We ran ωB97M-V/SMD//B3LYP-D4 on the aqueous oxidation of the Si-Si bond of Si(OH)3-SiH2PH2 (a cluster model of phosphorus-doped silicon) by HO2⁻ (3 further explicit waters, etchant at 1 mol/L, multistep oxidation) (remark: this method missed its lab check) and found that its activation free energy at 25 °C (largest rise from the reactants or any earlier minimum) is 43.6 kJ mol⁻¹, its log10 k (Eyring, per bond, k in s⁻¹, 25 °C, 1 M etchant) is 5.2 and its common logarithm of the per-bond second-order rate constant k2 in L mol⁻¹ s⁻¹ (Eyring theory, 25 °C, infinite dilution) is 8.1. When the aqueous cleavage of the Ga-N bond of Ga(OH)2(H2O)-NH2 (a cluster model of GaN) by acid hydrolysis with H3O⁺ (3 further explicit waters, etchant at 1 mol/L, hydrolysis) is calculated with ωB97M-V/SMD//B3LYP-D4 (remark: this method missed its lab check; the metal has fewer neighbors than in many solids, so may react far more easily than its film; the metal may hold too few waters; ωB97M-V's barriers on metals are below measured ones), the activation free energy at 25 °C (largest rise from the reactants or any earlier minimum) is 50.2 kJ mol⁻¹ and the log10 k (Eyring, per bond, k in s⁻¹, 25 °C, 1 M etchant) is 4.0. We ran ωB97M-V/C-PCM//B3LYP-D4 on the aqueous cleavage of the Si-O bond of Si(NH2)3-OSiH3 (a cluster model of silicon oxynitride) by HO2⁻ (keeping its O-O bond) (3 additional explicit water molecules, 1 M etchant, associative pathway, not the lowest path found) (remark: this method missed its lab check) and found that its activation free energy at 25 °C (largest rise from the reactants or any earlier minimum) is 59.9 kJ mol⁻¹. When Si-Si bond oxidation by CH3CO3H with HF in aqueous solution, SiH(OH)2-SiH3 cluster model of silicon (3 additional explicit water molecules, 1 M preassociated etchant, stepwise oxidation) is calculated with PBE0-D3(BJ)/SMD//B3LYP-D4 (remark: this method missed its lab check), the activation free energy at 25 °C (largest rise from the reactants or any earlier minimum) is 59.3 kJ mol⁻¹ and the log₁₀(k_TST/s⁻¹) per bond (25 °C, [preassociated etchant] = 1 M) is 2.4.